Simulation summary

According to r2SCAN+rVV10, an O atom (in C5CrO5; bonded to C) of the adsorbed product of the step Cr(CO)6 → Cr(CO)5* + CO on α-cristobalite SiO₂ (101) with silanol number α_OH = 4.9 nm⁻² (single silanols) (coverage = 0.61/nm2) (remark: the product may have lower forms) has an O-C bond distance of 1.15 Å and a height z (z = 0 at the top heavy atom of the adsorbate-free surface) of 4.4 Å.